Within RPBE, Mn migration along the Σ9 (114)[1$\bar{1}$0] symmetrical tilt grain boundary in fcc Cu (remark: the same calculation in r2SCAN missed its lab check) is found to have a relative energy of substitutional Mn, referenced to the most stable Mn state there of 0.00 eV, an energy of the Mn_Cu–v_Cu pair above the most favourable Mn configuration there of 0.74 eV and an energy difference between the Mn interstitial or interstitialcy and the most stable state of Mn there of 1.55 eV.